First-principles data

compound; space group; case; method; cell parameter along the c axis [Å]; volumetric mass density [g/cc]; mean nearest-neighbour distance [Å]; shortest Ni nearest-neighbour distance [Å]; maximum distance from Ni to its first-shell neighbors [Å]; strain averaged over the two transverse directions [%]; measured
Ni₂MnGa; I4/mmm; -3% [100] uniaxial strain; PBEsol; 6.800; 8.722; 2.481; 2.479; 2.604; 1.214; "unstrained Ni2MnGa (L2_1, Fm-3m): density 8.14 g/cm³ (powder, 295 K, X-ray density from cell with a = 5.825 A, X-ray diffraction); unstrained Ni2MnGa (non-modulated tetragonal martensite, I4/mmm): a = 3.852, c = 6.58 Å"